Q: What does r2SCAN + spin-orbit coupling give for tetragonal Cr2GaPt9 (P4/mmm)?
A: The orbital moments (spins along c, Cr) is 0.127 μB, the orbital moments (spins along c, Ga) is 0.002 μB, the orbital moments (spins along a, Cr) is 0.140 μB and the orbital moments (spins along a, Ga) is 0.003 μB.